First-principles data

According to scalar-relativistic Hartree-Fock, an isolated neutral Br–Bi atom pair (lowest electronic state found, relative to the separate atoms) (remark: not checked against measurements; lacks spin-orbit coupling, which matters here) has a pair potential V(r) at r = 1.1 Å of 174.5 eV, a pair potential V(r) at r = 1.2 Å of 116.5 eV, a pair potential V(r) at r = 1.3 Å of 78.89 eV, a pair potential V(r) at r = 1.4 Å of 53.68 eV, a pair potential V(r) at r = 1.5 Å of 36.36 eV and a pair potential V(r) at r = 1.6 Å of 24.33 eV.

At the scalar-relativistic MP2 level, an isolated neutral Li–Re atom pair (lowest electronic state found, relative to the separate atoms) (remark: not checked against measurements; lacks spin-orbit coupling, which matters here) shows a pair potential V(r) at r = 1.3 Å of 8.322 eV, a pair potential V(r) at r = 1.4 Å of 6.095 eV, a pair potential V(r) at r = 1.5 Å of 4.700 eV, a pair potential V(r) at r = 1.6 Å of 3.536 eV, a pair potential V(r) at r = 1.8 Å of 1.838 eV and a pair potential V(r) at r = 2 Å of 0.748 eV.

According to scalar-relativistic PBE0, an isolated neutral P–La atom pair (lowest electronic state found, relative to the separate atoms) (remark: not checked against measurements) has a pair potential V(r) at r = 2 Å of -2.321 eV and a pair potential V(r) at r = 2.2 Å of -3.819 eV.

At the scalar-relativistic PBE0 level, an isolated pair of neutral Mg and Hg atoms (lowest electronic state found, relative to the separate atoms) (remark: not checked against measurements) shows a pair potential V(r) at r = 0.25 Å of 9080.2 eV, a pair potential V(r) at r = 0.3 Å of 5827.0 eV, a pair potential V(r) at r = 0.35 Å of 3931.2 eV, a pair potential V(r) at r = 0.4 Å of 2751.8 eV, a pair potential V(r) at r = 0.45 Å of 1970.9 eV and a pair potential V(r) at r = 0.5 Å of 1435.2 eV.